Computed values

Q: What does r2SCAN give for orthorhombic Ba2Pd3Ge5 in Ibam, no. 72?
A: The number of 4p electrons per germanium atom in filled states is 2.9 and the germanium 4p band centre (filled states only, Fermi level at zero) is -2.96 eV.

Q: What does r2SCAN give for GdYO2 in R-3m?
A: The number of 2p electrons per oxygen atom in filled states is 4.9 and the oxygen 2p band centre (filled states only, Fermi level at zero) is -5.12 eV.

Task: estimate the r2SCAN result for Rb2KScF6 in I4/m.
Answer: number of 2p electrons per fluorine atom in filled states 5.7 and occupied F 2p band center relative to the valence band maximum -0.77 eV

Q: What does r2SCAN give for Mn4ZnInC2 in P-6m2?
A: The number of 5p electrons per indium atom in filled states is 2.4, the indium 5p band centre (filled states only, Fermi level at zero) is -4.23 eV, the number of 2p electrons per carbon atom in filled states is 3.4 and the carbon 2p band centre (filled states only, Fermi level at zero) is -5.29 eV.

Q: What does r2SCAN give for rhombohedral La2CrAl3 in R-3m, no. 166?
A: The number of 3p electrons per aluminum atom in filled states is 2.1 and the aluminum 3p band centre (filled states only, Fermi level at zero) is -2.55 eV.

Q: What does r2SCAN+U give for rhombohedral Tl2HgNpBr6 in R3, no. 146?
A: The number of 5f electrons per neptunium atom in filled states is 3.8, the occupied Np 5f band center relative to the valence band maximum is -1.43 eV, the number of 4p electrons per bromine atom in filled states is 5.3 and the occupied Br 4p band center relative to the valence band maximum is -1.72 eV.

Task: estimate the r2SCAN result for MoNi5Cu2 in I4/mmm.
Answer: number of 4d electrons per molybdenum atom in filled states 5.4, molybdenum 4d band centre (filled states only, Fermi level at zero) -3.72 eV, number of 3d electrons per nickel atom in filled states 8.8, nickel 3d band centre (filled states only, Fermi level at zero) -2.13 eV, number of 3d electrons per copper atom in filled states 9.8 and copper 3d band centre (filled states only, Fermi level at zero) -2.84 eV

Q: What does r2SCAN give for orthorhombic BaAu5In2 in Pnma, no. 62?
A: The number of 5p electrons per indium atom in filled states is 2.5 and the indium 5p band centre (filled states only, Fermi level at zero) is -3.57 eV.

Q: What does r2SCAN give for Nb6SnSb in Amm2?
A: The number of 4d electrons per niobium atom in filled states is 4.3, the niobium 4d band centre (filled states only, Fermi level at zero) is -2.12 eV, the number of 5s electrons per tin atom in filled states is 1.2, the tin 5s band centre (filled states only, Fermi level at zero) is -8.63 eV, the number of 5p electrons per tin atom in filled states is 2.9 and the tin 5p band centre (filled states only, Fermi level at zero) is -3.37 eV.

Task: estimate the r2SCAN result for tetragonal Gd5Ga3 in P4/ncc, no. 130.
Answer: number of 5d electrons per gadolinium atom in filled states 2.0, gadolinium 5d band centre (filled states only, Fermi level at zero) -1.47 eV, number of 4f electrons per gadolinium atom in filled states 7.0, gadolinium 4f band centre (filled states only, Fermi level at zero) -5.45 eV, number of 4s electrons per gallium atom in filled states 1.1 and gallium 4s band centre (filled states only, Fermi level at zero) -6.06 eV

Q: What does r2SCAN+rVV10 give for triclinic C20H18N2O2S2 in P-1, no. 2?
A: The number of 2p electrons per nitrogen atom in filled states is 3.5, the occupied N 2p band center relative to the valence band maximum is -6.54 eV, the number of 3p electrons per sulfur atom in filled states is 3.8 and the occupied S 3p band center relative to the valence band maximum is -3.29 eV.

Q: What does r2SCAN give for Ti3AsN2 in P63/mmc?
A: The number of 2p electrons per nitrogen atom in filled states is 4.2 and the nitrogen 2p band centre (filled states only, Fermi level at zero) is -5.64 eV.

Task: estimate the r2SCAN+U result for triclinic BaPuO4(OH)·H2O in P-1, no. 2.
Answer: number of 2p electrons per oxygen atom in filled states 4.7, occupied O 2p band center relative to the valence band maximum -2.28 eV, number of 1s electrons per hydrogen atom in filled states 0.3 and occupied H 1s band center relative to the valence band maximum -6.31 eV

Q: What does r2SCAN give for La2Cu4ZnSn in P-3m1?
A: The number of 3d electrons per zinc atom in filled states is 10, the zinc 3d band centre (filled states only, Fermi level at zero) is -7.34 eV, the number of 5s electrons per tin atom in filled states is 1.4, the tin 5s band centre (filled states only, Fermi level at zero) is -7.97 eV, the number of 5p electrons per tin atom in filled states is 3.3 and the tin 5p band centre (filled states only, Fermi level at zero) is -2.79 eV.

Q: What does r2SCAN give for monoclinic Ni3Sn5Sb in P2/m, no. 10?
A: The number of 5s electrons per antimony atom in filled states is 1.7, the antimony 5s band centre (filled states only, Fermi level at zero) is -9.44 eV, the number of 5p electrons per antimony atom in filled states is 3.3 and the antimony 5p band centre (filled states only, Fermi level at zero) is -3.33 eV.

Q: What does r2SCAN give for orthorhombic Sr2Pd2Ge in Fdd2, no. 43?
A: The number of 4d electrons per palladium atom in filled states is 9.5, the palladium 4d band centre (filled states only, Fermi level at zero) is -3.33 eV, the number of 4s electrons per germanium atom in filled states is 1.6, the germanium 4s band centre (filled states only, Fermi level at zero) is -8.87 eV, the number of 4p electrons per germanium atom in filled states is 3.6 and the germanium 4p band centre (filled states only, Fermi level at zero) is -2.69 eV.

Task: estimate the r2SCAN result for rhombohedral SrNiCu2Ga4 in R-3m, no. 166.
Answer: number of 4p electrons per gallium atom in filled states 2.5 and gallium 4p band centre (filled states only, Fermi level at zero) -3.50 eV

Q: What does r2SCAN give for Ca2Pt7GaAs3 in I-4m2?
A: The number of 4s electrons per arsenic atom in filled states is 1.6, the arsenic 4s band centre (filled states only, Fermi level at zero) is -12.30 eV, the number of 4p electrons per arsenic atom in filled states is 3.8 and the arsenic 4p band centre (filled states only, Fermi level at zero) is -4.57 eV.

Task: estimate the r2SCAN result for PrIrIn5 in P4/mmm.
Answer: number of 5p electrons per indium atom in filled states 1.9 and indium 5p band centre (filled states only, Fermi level at zero) -3.31 eV

Task: estimate the r2SCAN result for monoclinic Pr3Si2S8Cl in C2/c, no. 15.
Answer: number of 5d electrons per praseodymium atom in filled states 1.7, number of 3p electrons per silicon atom in filled states 2.2, number of 3p electrons per sulfur atom in filled states 4.7, occupied S 3p band center relative to the valence band maximum -1.97 eV, number of 3p electrons per chlorine atom in filled states 5.5 and occupied Cl 3p band center relative to the valence band maximum -1.89 eV

Q: What does r2SCAN+rVV10 give for monoclinic Ba4PdPtCl2 in P2/m, no. 10?
A: The number of 3p electrons per chlorine atom in filled states is 5.8 and the chlorine 3p band centre (filled states only, Fermi level at zero) is -5.97 eV.

Task: estimate the r2SCAN result for hexagonal V4SnC2P in P-6m2, no. 187.
Answer: number of 3d electrons per vanadium atom in filled states 3.9, vanadium 3d band centre (filled states only, Fermi level at zero) -2.78 eV, number of 5s electrons per tin atom in filled states 1.4, tin 5s band centre (filled states only, Fermi level at zero) -7.99 eV, number of 5p electrons per tin atom in filled states 2.8 and number of 2p electrons per carbon atom in filled states 3.3

Task: estimate the r2SCAN result for orthorhombic La12AlGe5 in Immm, no. 71.
Answer: number of 4s electrons per germanium atom in filled states 1.3, germanium 4s band centre (filled states only, Fermi level at zero) -8.10 eV, number of 4p electrons per germanium atom in filled states 2.8 and germanium 4p band centre (filled states only, Fermi level at zero) -2.07 eV

Task: estimate the r2SCAN result for hexagonal Zr2Mn3Ge in P63/mmc, no. 194.
Answer: number of 4p electrons per germanium atom in filled states 3.4 and germanium 4p band centre (filled states only, Fermi level at zero) -3.47 eV

Q: What does r2SCAN+rVV10 give for trigonal TlAgZrCl6 in P-31c, no. 163?
A: The number of 6s electrons per thallium atom in filled states is 2.0, the occupied Tl 6s band center relative to the valence band maximum is -3.35 eV, the number of 6p electrons per thallium atom in filled states is 0.7, the number of 4d electrons per silver atom in filled states is 9.9, the occupied Ag 4d band center relative to the valence band maximum is -1.55 eV and the number of 4d electrons per zirconium atom in filled states is 2.4.

Task: estimate the r2SCAN result for cubic Nb15Rh in Pm-3m, no. 221.
Answer: number of 4d electrons per niobium atom in filled states 4.2, niobium 4d band centre (filled states only, Fermi level at zero) -1.72 eV, number of 4d electrons per rhodium atom in filled states 8.1 and rhodium 4d band centre (filled states only, Fermi level at zero) -3.04 eV

Q: What does r2SCAN give for monoclinic NH4LuP2O7 in P21/c, no. 14?
A: The number of 4f electrons per lutetium atom in filled states is 14, the occupied Lu 4f band center relative to the valence band maximum is -1.23 eV, the number of 3p electrons per phosphorus atom in filled states is 1.1, the occupied P 3p band center relative to the valence band maximum is -4.95 eV, the number of 2p electrons per oxygen atom in filled states is 5.0 and the occupied O 2p band center relative to the valence band maximum is -2.56 eV.

Q: What does r2SCAN give for monoclinic Ta2V4Ge3N3 in C2/c, no. 15?
A: The number of 4p electrons per germanium atom in filled states is 2.9, the germanium 4p band centre (filled states only, Fermi level at zero) is -4.01 eV, the number of 2p electrons per nitrogen atom in filled states is 4.1 and the nitrogen 2p band centre (filled states only, Fermi level at zero) is -6.69 eV.

Task: estimate the r2SCAN result for tetragonal Sr2Zn4In3Ge in P-4m2, no. 115.
Answer: number of 3d electrons per zinc atom in filled states 10, zinc 3d band centre (filled states only, Fermi level at zero) -7.48 eV, number of 5s electrons per indium atom in filled states 1.6, indium 5s band centre (filled states only, Fermi level at zero) -5.61 eV, number of 5p electrons per indium atom in filled states 3.1 and indium 5p band centre (filled states only, Fermi level at zero) -2.29 eV

Task: estimate the r2SCAN+U result for orthorhombic MnFeF4 in Pnc2, no. 30.
Answer: number of 3d electrons per manganese atom in filled states 5.1, occupied Mn 3d band center relative to the valence band maximum -2.60 eV, number of 3d electrons per iron atom in filled states 6.1, occupied Fe 3d band center relative to the valence band maximum -3.38 eV, number of 2p electrons per fluorine atom in filled states 5.7 and occupied F 2p band center relative to the valence band maximum -5.44 eV

Q: What does r2SCAN+U give for KNiIrF6 in Imma?
A: The number of 3p electrons per potassium atom in filled states is 6.0, the occupied K 3p band center relative to the valence band maximum is -13.17 eV, the number of 3d electrons per nickel atom in filled states is 8.1, the occupied Ni 3d band center relative to the valence band maximum is -3.09 eV, the number of 5d electrons per iridium atom in filled states is 6.9 and the occupied Ir 5d band center relative to the valence band maximum is -1.93 eV.

Task: estimate the r2SCAN+rVV10 result for La4SbNSe2 in Cmcm.
Answer: number of 5d electrons per lanthanum atom in filled states 1.8, lanthanum 5d band centre (filled states only, Fermi level at zero) -2.82 eV, number of 4f electrons per lanthanum atom in filled states 0.2, lanthanum 4f band centre (filled states only, Fermi level at zero) -2.46 eV, number of 5s electrons per antimony atom in filled states 1.5 and antimony 5s band centre (filled states only, Fermi level at zero) -9.06 eV